DFT results

1. NaCaLaCl6 in P-31c: r2SCAN+rVV10 V/N 29 Å³ per atom
2. tetragonal SnGe2As4 in No. 111: r2SCAN+rVV10 V/N 25 Å³ per atom
3. tetragonal Ti2Fe2Cu2GaAl in No. 115: r²SCAN V/N 13 Å³ per atom
4. rhombohedral MgZr6O12 in No. 148: r²SCAN V/N 12 Å³ per atom
5. rhombohedral Bi2CoAlO6 in No. 146: r2SCAN+U V/N 11 Å³ per atom
6. orthorhombic CrPd6Al in No. 65: r²SCAN V/N 15 Å³ per atom
7. monoclinic FePd6Au2 in No. 12: r²SCAN V/N 15 Å³ per atom
8. orthorhombic Ti3VIn2 in No. 65: r²SCAN V/N 18 Å³ per atom
9. orthorhombic MgPtSi in No. 62: r²SCAN V/N 16 Å³ per atom
10. tetragonal LaPuCd2Sb2O2 in No. 99: r²SCAN V/N 23 Å³ per atom
11. FeSnOS in P4/nmm: r²SCAN V/N 17 Å³ per atom
12. ThHg2Cd in Fm-3m: r²SCAN V/N 25 Å³ per atom